Computed values

| Compound | System | Functional | Remark | C_Q (e²qQ/h) of ⁶⁷Zn [MHz] |
|---|---|---|---|---|
| InGaZnO₄ in the amorphous phase | Zn atom (bonded to 5 O; 2.66 Å from the defect) at interstitial H (charge -1; as a hydroxyl; nearest metals Ga at 2.3 Å, Ga at 2.4 Å, Zn at 2.4 Å, In at 2.6 Å and Zn at 2.7 Å) | HSE06 on r²SCAN geometries | such values missed their lab check; a learned potential made the glass; it may ionize in a larger cell; metals trap two of the electrons, and in HSE06 such forms are almost never as stable as charge +1; includes a lasting rearrangement of the glass | 22.7 |